DFT results

## KO12P3Sn2 (space group #167)
DFT-r2SCAN results
E_hull: 8 meV atom⁻¹
cohesive energy Ec: 5.15 eV/atom
density: 3.73 g/cm^3
formation energy E_f calculated with spin–orbit coupling (SOC): -2.282 eV/atom
lab value: KO12P3Sn2 (NASICON type, R-3): density = 3.9443 g/cm³ (single crystal, 298 K, X-ray density, single-crystal X-ray diffraction)

## CaCs3Np3S8 (space group #166)
r²SCAN+rVV10 results
μ0M: 0.25 T
spin polarization of the density of states at the Fermi level: 100 %

## BaS2Se (space group #113)
r²SCAN + SOC results
spin splitting ΔEVB: 0.00 meV
SOC-induced conduction-band spin splitting: 0.00 meV
conduction-band spin-splitting constant α: 0.08 eV Å

## Fr2AgCl5 (space group I4mm)
r²SCAN+rVV10 results
average volume per atom: 33.5 Å³/atom

## CrF5 (chromium pentafluoride) (space group #57)
r²SCAN+U+rVV10 results
stiffness matrix element C11: 20.9 GPa
stiffness matrix element C12: 12.5 GPa
stiffness matrix element C13: 13.2 GPa
stiffness matrix element C22: 22.3 GPa
stiffness matrix element C23: 12.1 GPa
stiffness matrix element C33: 52.3 GPa

## orthorhombic lanthanum pentaphosphate
r²SCAN shifted to the HSE06 gap results
refractive index na at 589 nm: 1.59
real part of the refractive index for E ∥ b at 589 nm: 1.59
index of refraction for c-polarized light (589 nm): 1.61

## CoMoO6Po (space group #18)
r²SCAN+U+rVV10 results
mh* along b: 2.8 m_e
mh* along a: 3.2 m_e
hole effective mass along the c axis: 17 m_e

## N2ScTi (space group #166)
DFT-r2SCAN results
ε2 at 0.5 eV excluding the intraband (Drude) term: 14
ε2 at 0.75 eV excluding the intraband (Drude) term: 3.7
ε2 at 1 eV excluding the intraband (Drude) term: 3.3
ε2 at 1.25 eV excluding the intraband (Drude) term: 3.9
ε2 at 1.5 eV excluding the intraband (Drude) term: 3.0
ε2 at 2 eV excluding the intraband (Drude) term: 2.3